DFT results

compound, symmetry, theory, remark, magnetic moment per atom [μB per atom]
Nb10Ge7, "P-31m, trigonal", r²SCAN, -, 0.0
WNiO4, "Pc, monoclinic", r2SCAN+U+rVV10, -, 0.0
Pd9Co3Te8, "R32, rhombohedral", r²SCAN, -, 0.0
RuNa4O4, "I4/m, tetragonal", r²SCAN, the magnetic order is undecided, 0.0
InAg2As, "P6_3/mmc, hexagonal", r2SCAN+rVV10, -, 0.0
GeS2, P42/nmc, r²SCAN, -, 0.0
CdK6P2Te, "R-3m, rhombohedral", r²SCAN, -, 0.0
AlCoB, "Cmcm, orthorhombic", r²SCAN, -, 0.0
AuHfTiO5, Pbcn, r2SCAN+U, -, 0.0
LaNbSn2, I4/mmm, r²SCAN, -, 0.0
CaPtH6, R-3m, r²SCAN, -, 0.0
Os2SrO6, "P-31m, trigonal", r²SCAN, -, 0.0